Computed values

formula & system & theory & remark & ε(0/-1) − E$_{VBM}$, Si$_{0.75}$Ge$_{0.25}$ [eV] \\
\hline
interstitial H near the interface of SiO2 on Si0.75Ge0.25(001) strained to Si & 0.9 Å into the amorphous SiO2 from interface 2, bonded to 1 O at charge +1, bonded to 1 Si at charge -1 & DFT-r2SCAN & one site in one model; its rebonding leaves an atom further out short of a bond; a lower state of another sort isn't counted; the same calculation in HSE06 missed its lab check & 0.46 \\